GaAl$_{5}$NAs$_{5}$ in P3m1, trigonal by GFN1-xTB (tight binding) -> lowest q = 0 optical phonon frequency ν$_{opt}$ (minus sign if imaginary) 25.40 cm-1
Mg3Zn2O5 in C2/m, +1.5% biaxial strain in the (010) plane, other dimensions held by DFT-r2SCAN -> lowest q = 0 optical phonon frequency ν$_{opt}$ (minus sign if imaginary) 131.0 cm-1
W$_{2}$Mo$_{3}$N$_{5}$ in P$\bar{6}$m2, hexagonal by PET-MAD-S 1.6 (machine-learned potential) -> lowest q = 0 optical phonon frequency ν$_{opt}$ (minus sign if imaginary) 44.22 cm-1
Mg$_{2}$GeSi in Amm2, orthorhombic by DFT-PBEsol -> lowest q = 0 optical phonon frequency ν$_{opt}$ (minus sign if imaginary) 80.20 cm-1
Co6Zn3Si2Ge in Cmmm, +2% biaxial strain in the (001) plane, other dimensions held by DFT-r2SCAN -> lowest q = 0 optical phonon frequency ν$_{opt}$ (minus sign if imaginary) 119.1 cm-1
TaRuNiAl in F$\bar{4}$3m, cubic by PET-OMat-S (machine-learned potential) -> lowest q = 0 optical phonon frequency ν$_{opt}$ (minus sign if imaginary) 139.7 cm-1
NiCuAl in Amm2, orthorhombic, in the unit cell of NiCuGa by DFT-r2SCAN -> lowest q = 0 optical phonon frequency ν$_{opt}$ (minus sign if imaginary) 68.35 cm-1
MgCdSSe in Pmm2, orthorhombic, pressurized to 1.5 GPa by DFT-r2SCAN -> lowest q = 0 optical phonon frequency ν$_{opt}$ (minus sign if imaginary) 63.79 cm-1, isotropic average of the lattice thermal conductivity tensor at 300 K 8.986 W/m·K, direction-averaged lattice contribution to the thermal conductivity at 300 K with every element isotopically pure 9.315 W/m·K
SiGe in P3m1, trigonal, +4.5% (0001) biaxial strain by DFT-r2SCAN -> lowest q = 0 optical phonon frequency ν$_{opt}$ (minus sign if imaginary) 61.02 cm-1
MoIrGe in F$\bar{4}$3m, cubic by PET-MAD-S 1.6 (machine-learned potential) -> lowest q = 0 optical phonon frequency ν$_{opt}$ (minus sign if imaginary) 192.8 cm-1
Cu3Au-type Mn$_{3}$Pt, under uniaxial strain of -1.2% in the [110] direction by DFT-PBEsol (remark: doubtful) -> lowest q = 0 optical phonon frequency ν$_{opt}$ (minus sign if imaginary) 126.5 cm-1
CuIn$_{4}$AlSe$_{8}$ in P$\bar{4}$2m, tetragonal by PET-OMAD-S (machine-learned potential) -> lowest q = 0 optical phonon frequency ν$_{opt}$ (minus sign if imaginary) 42.94 cm-1, isotropic average of the lattice thermal conductivity tensor at 300 K 2.706 W/m·K, lattice thermal conductivity perpendicular to the c axis at 300 K 2.820 W/m·K, lattice thermal conductivity parallel to c (300 K) 2.478 W/m·K, direction-averaged lattice contribution to the thermal conductivity at 300 K with every element isotopically pure 2.729 W/m·K
MgY$_{2}$Zn in P4/mmm, tetragonal by DFT-HSE06 -> lowest q = 0 optical phonon frequency ν$_{opt}$ (minus sign if imaginary) 107.5 cm-1
lithium hexachlorohafnate in P$\bar{3}$1m, trigonal by HSE06+D3 -> lowest q = 0 optical phonon frequency ν$_{opt}$ (minus sign if imaginary) 86.30 cm-1
Zr$_{3}$N$_{2}$O$_{3}$ in Cmcm, orthorhombic by DFT-r2SCAN -> lowest q = 0 optical phonon frequency ν$_{opt}$ (minus sign if imaginary) 114.0 cm-1, isotropic average of the lattice thermal conductivity tensor at 300 K 15.31 W/m·K, direction-averaged lattice contribution to the thermal conductivity at 300 K with every element isotopically pure 15.48 W/m·K
dicalcium cuprate in Immm, orthorhombic, +1% (100) biaxial strain by DFT-r2SCAN -> lowest q = 0 optical phonon frequency ν$_{opt}$ (minus sign if imaginary) 161.8 cm-1
Li$_{5}$Ag in P$\bar{6}$2m, hexagonal by DFT-r2SCAN -> lowest q = 0 optical phonon frequency ν$_{opt}$ (minus sign if imaginary) 112.0 cm-1
BeGaAlSe4 in I-4, +1.6% biaxial strain in the (001) plane, other dimensions held by DFT-PBEsol -> lowest q = 0 optical phonon frequency ν$_{opt}$ (minus sign if imaginary) 90.64 cm-1
CsKBr$_{2}$ in R$\bar{3}$m, rhombohedral, pressurized to 2 GPa by DFT-HSE06 -> lowest q = 0 optical phonon frequency ν$_{opt}$ (minus sign if imaginary) 71.11 cm-1
W$_{3}$Ru$_{5}$ in P$\bar{6}$m2, hexagonal by PET-OMAD-S (machine-learned potential) -> lowest q = 0 optical phonon frequency ν$_{opt}$ (minus sign if imaginary) 48.23 cm-1
silver(I) tricyanomethanide in Ima2, orthorhombic by r²SCAN+D3(BJ) -> lowest q = 0 optical phonon frequency ν$_{opt}$ (minus sign if imaginary) 39.86 cm-1
Bi2SnO5 in Cmc21 by PET-OMat-S (machine-learned potential) -> lowest q = 0 optical phonon frequency ν$_{opt}$ (minus sign if imaginary) 60.65 cm-1
In$_{2}$Ga$_{3}$BP$_{6}$ in Pmm2, orthorhombic by GFN1-xTB (tight binding) -> lowest q = 0 optical phonon frequency ν$_{opt}$ (minus sign if imaginary) 42.71 cm-1
Pt$_{5}$Sn in C2/m, monoclinic by DFT-PBEsol -> lowest q = 0 optical phonon frequency ν$_{opt}$ (minus sign if imaginary) 64.37 cm-1